Simulation summary

DFT (PBE) gives Pb2BiNbO6 in Amm2 a calculated smallest valence-to-conduction band gap at the same k-point of 2.026 eV.